Simulation summary

ordered NbS1.5Se0.5 in P3m1, trigonal, neutral missing sulfur atom (v_S) (site 2 of 3), 24-site supercell, all Δμ = 0 relative to the elemental phases; PET-OMAD-S (machine-learned potential) (remark: doubtful: it includes the strain energy of another functional's geometry); defect formation enthalpy ΔH_f 2.9 eV
α-SnS in Pnma, (110) surface, 7.6 Å film; optB88-vdW; γ_surf 0.5 J/m2
GeSiO4 in P21, (001) surface, 14.3 Å film; DFT (PBE); γ_surf 1.5 J/m2
ordered MoS0.75SeTe0.25 in P3m1, trigonal, neutral missing molybdenum atom (v_Mo) (site 2 of 4), 48-atom supercell; PBE+D3(BJ); average displacement of first-nearest-neighbor atoms away from the defect site -0.034 angstrom; maximum host-atom displacement 0.117 angstrom